Calculated properties

formula	case	theory	remark	thermochemical threshold E_th(0 K) [eV]
Mo(C₂H₄)⁻ formation through loss of neutral CO in DEA to gaseous Mo(C₂H₄)(CO)	-	r²SCAN-D4//ωB97X-D3(BJ)	not checked against measurements; a ground state's spin is unsure	1.05
gas-phase dissociative electron attachment e⁻ + ZnMe(NSi2H6) → ZnMe + NSi2H6⁻	-	PBE0-D3(BJ)//ωB97X-D3(BJ)	not checked against measurements	1.07
the gas-phase dissociative ionization e⁻ + nPrSH → CH2CH2SH⁺ (rearranged) + CH3 + 2 e⁻	parent molecule: 1-propanethiol	B2GP-PLYP-D3(BJ)//ωB97X-D3(BJ)	not checked against measurements	10.35
gas-phase dissociative ionization e⁻ + Zr(OEt)2 → Zr(OEt)⁺ + OEt + 2 e⁻	-	r²SCAN-D4//ωB97X-D3(BJ)	not checked against measurements; a ground state's spin is unsure; a structure keeps a stray imaginary mode	10.52
gas-phase ion-pair dissociation e⁻ + GeH(NH₂)₃ → Ge(NH₂)₃⁺ + H⁻ + e⁻	-	r²SCAN-D4//ωB97X-D3(BJ)	not checked against measurements	8.76
gas-phase dissociative ionization e⁻ + AsCl2(OtBu) → AsCl(OtBu)⁺ + Cl + 2 e⁻	-	ωB97M-V//ωB97X-D3(BJ)	not checked against measurements	10.72
gas-phase dissociative electron attachment e⁻ + SiEt → Si + C2H5⁻	-	CCSD(T)//ωB97X-D3(BJ)	not checked against measurements	3.00
gas-phase electron-impact dissociative ionization Ru(allyl) + e⁻ → Ru⁺ + allyl + 2e⁻	-	PBE0-D3(BJ)//ωB97X-D3(BJ)	not checked against measurements; an atom's spin-orbit lowering may be too small	9.91
gas-phase dissociative electron attachment e⁻ + GaH(NMe2)2 → GaH(NMe2) + NMe2⁻	-	B2GP-PLYP-D3(BJ)//ωB97X-D3(BJ)	not checked against measurements	2.78
gas-phase ion-pair dissociation e⁻ + SnF(OH)₃ → Sn(OH)₃⁺ + F⁻ + e⁻	-	CCSD(T)//ωB97X-D3(BJ)	not checked against measurements	9.61
gas-phase DEA reaction WCl₄(NH₂) + e⁻ → WCl₃(NH₂)⁻ + Cl	-	r²SCAN-D4//ωB97X-D3(BJ)	not checked against measurements	1.77
the gas-phase dissociative ionization e⁻ + WF5(NEt2) → WF4(NEt2) + F⁺ + 2 e⁻	-	B2GP-PLYP-D3(BJ)//ωB97X-D3(BJ)	not checked against measurements	21.89
gas-phase dissociative electron attachment e⁻ + PH(tBu) → P(tBu)⁻ + H	-	CCSD(T)//ωB97X-D3(BJ)	not checked against measurements	2.36
the gas-phase dissociative electron attachment e⁻ + SiFBr → SiF + Br⁻	-	r²SCAN-D4//ωB97X-D3(BJ)	not checked against measurements	0.65
gas-phase dissociative ionization e⁻ + TiPhCl3 → TiPhCl2⁺ (rearranged) + Cl + 2 e⁻	-	B2GP-PLYP-D3(BJ)//ωB97X-D3(BJ)	not checked against measurements	11.67
the gas-phase ion-pair formation e⁻ + SiCpH → SiCp⁺ + H⁻ + e⁻	-	r²SCAN-D4//ωB97X-D3(BJ)	not checked against measurements	7.39
O⁻ production by DEA to gas-phase SO₂Br₂ with SOBr₂ as the neutral fragment	-	CCSD(T)//ωB97X-D3(BJ)	not checked against measurements	2.53
appearance of Cl⁺ from gaseous CFClI under electron impact (co-products: CFI + 2 e⁻)	-	PBE0-D3(BJ)//ωB97X-D3(BJ)	not checked against measurements	15.93
gas-phase dissociative ionization e⁻ + Hf(MeCp)2 → Hf(MeCp)⁺ + MeCp + 2 e⁻	-	ωB97M-V//ωB97X-D3(BJ)	not checked against measurements; a ground state's spin is unsure; spin-contaminated	10.32
the gas-phase dissociative ionization e⁻ + IrO → Ir + O⁺ + 2 e⁻	-	r²SCAN-D4//ωB97X-D3(BJ)	not checked against measurements; includes a large, rough spin-orbit shift; a ground state's spin is unsure	18.62
gas-phase ion-pair dissociation e⁻ + GeClI₃ → GeClI₂⁺ + I⁻ + e⁻	-	ωB97M-V//ωB97X-D3(BJ)	not checked against measurements	7.21
gas-phase DI process e⁻ + Zn(OH)₂ → 2e⁻ + Zn(OH)⁺ + OH	-	CCSD(T)//ωB97X-D3(BJ)	not checked against measurements	12.95
gas-phase dissociative ionization e⁻ + AlCl3(NCMe) → AlCl2(NCMe)⁺ + Cl + 2 e⁻	NCMe: acetonitrile	r²SCAN-D4//ωB97X-D3(BJ)	not checked against measurements	10.99
Ru(CO)₃(PH₃)⁻ formation through loss of neutral CO in DEA to gaseous Ru(CO)₄(PH₃)	-	ωB97M-V//ωB97X-D3(BJ)	not checked against measurements	-0.01
electron-impact cracking of SnCl₃I gas to SnCl₂I⁺ + Cl + 2e⁻	-	B2GP-PLYP-D3(BJ)//ωB97X-D3(BJ)	not checked against measurements	11.69
the gas-phase dissociative electron attachment e⁻ + CF3OCF3 → CF3OCF2⁻ + F	parent molecule: bis(trifluoromethyl) ether	CCSD(T)//ωB97X-D3(BJ)	not checked against measurements	3.14
the gas-phase ion-pair formation e⁻ + MoCl3I → MoCl2I⁺ + Cl⁻ + e⁻	-	ωB97M-V//ωB97X-D3(BJ)	not checked against measurements	8.60
gas-phase DEA reaction InH(NH₂)₂ + e⁻ → In(NH₂)₂⁻ + H	-	CCSD(T)//ωB97X-D3(BJ)	not checked against measurements	1.17
reaction FeBr₂(CO)(g) + e⁻ → FeBr₂⁻(g) + CO⁺(g) + e⁻	-	PBE0-D3(BJ)//ωB97X-D3(BJ)	not checked against measurements	12.55
I⁻ production by DEA to gas-phase InHI with InH as the neutral fragment	-	ωB97M-V//ωB97X-D3(BJ)	not checked against measurements	-1.39
gas-phase ion-pair dissociation e⁻ + TiHF₃ → TiHF₂⁺ + F⁻ + e⁻	-	CCSD(T)//ωB97X-D3(BJ)	not checked against measurements	11.64
appearance of H⁺ from gaseous CH₂FCl under electron impact (co-products: CHFCl + 2 e⁻)	-	CCSD(T)//ωB97X-D3(BJ)	-	17.81